DFT results

| formula | symmetry | functional | enthalpy of mixing ΔH_mix from the Pmn21 end members Cu₂HgSiS₄ and Ag₂HgSiS₄ [meV atom⁻¹] |
|---|---|---|---|
| triclinic Cu₃AgHg₂Si₂S₈ | P1 | HSE06 | 6.422 |